{"formula": "ordered Ga0.75Al0.25P", "sg": "#215", "case": "Pb-on-Ga substitution, an ordered alloy", "xc": "r2SCAN", "nearest-neighbour distance dNN of Pb (neighbour: P), charge -1 [angstrom]": 2.71, "Δr(Pb) from the lattice site, q = -1 [angstrom]": 0.30}